Calculated properties

Formula, Space group, System, Theory, Remark, Result
the reaction acac* + HCOOH* → Hacac* + HCOO* on Ir(111), -, "Hacac: acetylacetone (enol), acac: acetylacetonate", RPBE//rev-vdW-DF2, not checked against measurements, reaction energy with each species adsorbed separately -0.28 eV
CHC(ads) → C2(ads) + H(ads) on Si-terminated CoSi2(111), -, -, RPBE//rev-vdW-DF2, not checked against measurements, reaction energy with each species adsorbed separately 0.51 eV
m-ZrO2, -, "Os_Zr, net magnetization 2 μB (q = +2), 3 μB (q = +1)", DD-r²SCAN, a lower electronic state was found; the host also self-traps holes; such values missed their lab check, "Eem^vert (h⁺ capture, initial q = +1) 0.37 eV; E_opt (vertical), hole photoionization to the valence band from charge +2 3.41 eV"
gas-phase reaction InH2(tBu) → InH2 + tBu, -, -, a collision-limit estimate on PBE0-D3(BJ), not checked against measurements, upper limit of log10 k∞ (k∞ in s⁻¹) at 200 °C -3.7; upper limit of log10 k∞ (k∞ in s⁻¹) at 300 °C 0.1; upper limit of log10 k∞ (k∞ in s⁻¹) at 400 °C 2.8
isolated neutral Cl–Sr atom pair, -, "lowest-lying state found, measured from the free-atom dissociation limit", scalar-relativistic CCSD(T), not checked against measurements, two-body interaction energy at 2.2 Å separation -2.975 eV
diamond cubic Si, Fd-3m, "Cl on Si's site, charge +1", r²SCAN + T-matrix, "not checked against measurements; rough, as its electronic state depends on the k-points; rough, as an atom is too loosely held to be harmonic; its structure depends on the supercell's size", resonance frequency for phonon scattering 2.0 THz
amorphous InGaZnO4 generated with a cooling rate of 270 K/ps, -, "Ga atom (bonded to 4 O; 2.35 Å from the defect) at interstitial H (charge -1; as H on metal; nearest metals Zn at 1.6 Å, In at 2.1 Å, Ga at 2.3 Å, Ga at 2.9 Å and Ga at 3.0 Å)", HSE06 on r²SCAN geometries, such values missed their lab check; a learned potential made the glass; usually not the lowest form at this charge, C_Q(⁷¹Ga) 18.6 MHz
MoI2 on Si-terminated Mo3Si(110), -, -, rev-vdW-DF2, this method missed its lab check, formation energy E_f with respect to solid molybdenum and gaseous HI and H2 -2.88 eV